Computed values

* magnesium aluminum gallium oxide (Mg2AlGa3O8) in Cm: DFT (PBEsol) transverse sound velocity v_t of the polycrystalline aggregate 4.237 km/s, Debye temperature from elastic wave velocities 671.0 K
* B2NP in Pmc21, +2.4% biaxial strain in the (001) plane: HSE06 hybrid DFT computed electronic band gap 1.88 eV